DFT results

rev-vdW-DF2 run on reaction cyclo[C(CH2CH3)CH2CH2CHCH]* → EtCpH* + H* on Si-terminated IrSi(011) (axes b < a < c), EtCpH: 1-ethylcyclopentadiene finished: C-H distance in the transition state (breaking bond) = 1.77 Å, magnitude of the transition state's imaginary frequency (rigid slab) = 387 cm-1, net Bader charge on the adsorbate in the transition state = -0.99 e, zero-point correction to the forward barrier = -0.19 eV
rev-vdW-DF2 run on single Mo dopant replacing a host atom 3.7 Å under the Cu(110) surface finished: height of Mo above the clean surface's top atoms = -3.71 Å, displacement of Mo from the lattice site = 0.03 Å, distance from Mo to the nearest Cu = 2.57 Å, Bader charge of Mo = 0.49 e, largest displacement of a host atom = 0.11 Å
a collision-limit estimate on PBE0-D3(BJ) run on gas-phase reaction La(acac)3 → La(acac)2 + acac, acac: acetylacetonato (remark: not checked against measurements) finished: log10 of an upper bound on the high-pressure rate constant in s⁻¹ (200 °C) = -31.1, log10 of an upper bound on the high-pressure rate constant in s⁻¹ (300 °C) = -22.0, log10 of an upper bound on the high-pressure rate constant in s⁻¹ (400 °C) = -15.6
r2SCAN run on an interstitial N2 molecule in amorphous In-Ga oxide (In:Ga = 1:2), at a site beside a void where it rests at charge 0 as an N2 molecule, with N bonded to In at 2.55 Å, and N bonded to Ga at 2.12 Å, Fermi level at the conduction band minimum, against N2 gas (remark: a learned potential made the glass; not checked against measurements; without dispersion; one site in one model) finished: formation energy (charge 0) = 1.81 eV
PBE0-D3(BJ)//ωB97X-D3(BJ) run on the gas-phase ion-pair formation e⁻ + BH2(tBu) → BH(tBu)⁺ (rearranged) + H⁻ + e⁻ (remark: not checked against measurements) finished: thermochemical threshold energy at 0 K = 9.47 eV
r2SCAN-D4//ωB97X-D3(BJ) run on gaseous Ta(allyl)Cl4, name: (allyl)tetrachlorotantalum (remark: not checked against measurements) finished: vertical ionization energy = 9.07 eV, adiabatic ionization energy (the cation is rearranged) = 8.10 eV, vertical electron affinity = 1.92 eV, adiabatic electron affinity = 2.35 eV, anion vertical detachment energy = 2.68 eV
r2SCAN ΔSCF on r2SCAN+rVV10 geometries run on TiN(111) with a complete O monolayer at the would-be N positions and 1/3 ML of H bound to O, C atom (in C5H14AlO; bonded to 3 H and C; one of 2 alike) of reacted AlMe2(OiPr) (turned into C5H14AlO (with H from the slab, on O)), adsorption density 1.08 nm⁻² (remark: its lab check passed, but had no case like this; an idealized termination; other products may be lower; the hole is probably overscreened in this small cell) finished: core-level C 1s binding energy (from the Fermi level, calibrated to one measured line) = 285.90 eV
r2SCAN+rVV10 run on planar-constrained hexagonal h-Al0.67Sc0.33N with 8.33% of the cations replaced by La, wz (0001) in-plane lattice, ε∥ = 0%, 1 SQS, Al28Sc16La4N48 (remark: not checked against measurements) finished: energy relative to the wurtzite film = 306.1 meV per formula unit
harmonic transition-state theory on r2SCAN+rVV10//rev-vdW-DF2 run on the reaction TaI5* + Si* → TaI4* + SiI* on Si-terminated TaSi2(10-12) (remark: the same calculation in rev-vdW-DF2 missed its lab check on barriers; a lower path, on which other bonds change too, may exist; the barrier may be far too high, as the path may not begin at the reactant's lowest pose) finished: log10 of the forward rate constant in s⁻¹ (200 °C, per site at unit coverages) = 2.9, log10 of the forward rate constant in s⁻¹ (300 °C, per site at unit coverages) = 4.7, log10 of the forward rate constant in s⁻¹ (400 °C, per site at unit coverages) = 5.9, log10 of the backward rate constant in s⁻¹ (300 °C, per site at unit coverages) = -6.1
transition-state theory on r2SCAN+rVV10 run on amorphous SiBCN with 8 at.% H (Si28B24N54C8H10 model), one H2O molecule (remark: not checked against measurements; the glass is a bond-switching model; for the intact gas, which may also react with the glass; may be too low, as a cell with no path isn't counted; uncertain by an order of magnitude or more; a real film may be far more permeable; in some cells what the saddle joins is unconfirmed, or the barrier is only a lower bound for its path, or a lower path may be missing, or the gas only turns or shifts at the saddle) finished: log10 of the permeability in mol/(m s Pa) (dilute gas, 200 °C, median over 4 cells) = -19.1, log10 of the permeability in mol/(m s Pa) (dilute gas, 400 °C, median over 4 cells) = -18.1
CCSD(T)//ωB97X-D3(BJ) run on the gas-phase dissociation TaOBr2 → TaOBr + Br (remark: not checked against measurements; a ground state's spin is unsure) finished: bond dissociation energy at 0 K = 4.59 eV
CCSD(T)//ωB97X-D3(BJ) run on e + WF3Cl3 → Cl + WF3Cl2+ + 2e (dissociative ionization, gas phase) (remark: not checked against measurements; some of this molecule's thresholds have a large triples correction) finished: thermochemical threshold energy at 0 K = 11.38 eV